Simulation summary

compound	symmetry	system	experiment	method	remark	result
Ag2PbSnCl6	R3	I substituting for Cl (site 1 of 2), 1 in 24	-	hybrid DFT (HSE06)	doubtful: it includes the strain energy of another functional's geometry	substitution energy 0.64 eV
Ti3IrRhIn3	P-6	-	-	DFT-LDA	-	DOS near EF (about ±0.4 eV) 0.650 states/eV per atom
ZrTiSn	P4/nmm	-	-	DFT (r2SCAN)	-	unit cell dimension a 4.028 angstrom; cell length c 7.753 angstrom
Sc2BiSbTe6	Cm	neutral Sc vacancy (site 1 of 2), 30-atom host supercell	-	r2SCAN+D3(BJ)	-	average displacement of first-nearest-neighbor atoms away from the defect site -0.040 angstrom; maximum host-atom displacement Δr_max 0.105 angstrom
BaSn3	I4/mmm	-	BaSn3 (P63/mmc): formation enthalpy = -46.5 kcal/mol (298 K)	DFT (r2SCAN)	-	heat of formation -0.47 eV/atom
BaCaZnSe3	Cmcm	La at the Ba position, 1 out of 6	-	hybrid DFT (HSE06)	-	calculated max. energy gap near EF 2.337 eV; calculated HOMO-LUMO gap 0.000 eV
Cd2HgS2Se	Imm2	(010) face, slab thickness = 4.2 Å	-	HSEsol	-	calculated bandgap 2.43 eV
Ba4Mg3Ag	P4/mmm	Au at the Mg position (14-fold site), 1 out of 12	-	DFT (r2SCAN)	-	DOS near EF (about ±0.4 eV) 0.906 states/eV per atom
Ti2Rh3Cu	-	(10-10)-oriented slab, t_film ≈ 7 Å, surface ∥ parent {211}_cubic, outermost Cu → Mn	-	BEEF-vdW	-	net spin moment 0.31 μB per atom
Nb	-	(001)-oriented slab, with a thickness of about 14 Å	-	DFT (PBEsol)	-	unit cell dimension a 2.846 angstrom; b-axis length 5.259 angstrom; ⟨dNN⟩ 2.723 angstrom; vertical distance between the top and bottom atoms 11.65 angstrom
YZnPS	R-3m	-	-	r2SCAN+D3(BJ)	-	calculated bandgap 1.36 eV
Bi4As2S3	P-3m1	Te substituting for S (3-fold site), 1 in 12	-	DFT-LDA	doubtful: it includes the strain energy of another functional's geometry	substitution energy 0.35 eV
ZrTiNbN3	C2/c	-	-	DFT (PBEsol)	-	calculated bandgap 0.00 eV
FeCo5	P4/mmm	-	-	DFT (r2SCAN)	-	net spin moment 1.94 μB per atom
ZrTeSe4	P2/m	-	-	rev-vdW-DF2	-	median optical transition energy 2.273 eV
TiAl2	Pmmn	-	-	DFT (r2SCAN)	-	heat of formation -0.21 eV/atom
InSiS3	P-31m	-	-	PET-OMAD-S+D3(BJ) (machine-learned potential)	-	volume 20.2 Å³ per atom
In3AlN2As2	Cm	(010) face, slab thickness = 5.5 Å	-	hybrid DFT (HSE06)	-	calculated bandgap 1.16 eV
LaAu2Zn2	I4/mmm	Mg substituting for Zn, 1 in 10	-	hybrid DFT (HSE06)	-	substitution energy -0.24 eV
Ru3Rh2CoAl6	Immm	(001) face, slab thickness = 6.3 Å	-	hybrid DFT (HSE06)	-	calculated bandgap 0.00 eV
Sn2InSbSe5	Cmc21	sheet, 1 layer	-	DFT-LDA	-	ionization energy 5.01 eV
Mg3Y3Au2Ga	P-62m	neutral Au on the Y site, 27-atom cell, μi = μi(pure element)	-	DFT (PBEsol)	-	formation energy 1.16 eV
SrInP	P3m1	neutral Sr vacancy, 27-atom cell	-	r2SCAN+rVV10	doubtful	M_tot per cell 0.168 μB; largest on-site spin moment 0.019 μB
SrLa2Rh9	R-3m	neutral Rh vacancy (site 1 of 3), 36-atom cell, μi = μi(pure element)	-	DFT (PBEsol)	-	formation energy 1.67 eV